Calculated properties

mTASK run on monoclinic Cu2CdSiS2Se2 (space group C2) finished: calculated band-gap energy = 1.85 eV
HSE06+D3(BJ) run on triclinic C15H15N3O2 (space group P-1), 3 GPa finished: calculated band-gap energy = 1.75 eV
HISS run on trigonal Co3CuAl4 (space group P3m1), cell parameters taken from Co3CuIn4 finished: calculated band-gap energy = 0.00 eV
MN15 run on Te2SeSO8 (space group Cm) finished: calculated band-gap energy = 6.08 eV